Simulation summary

Q: What does r²SCAN+rVV10 give for Cs2KSnSb2 (Ibam)?
A: The volume is 43 Å³/atom.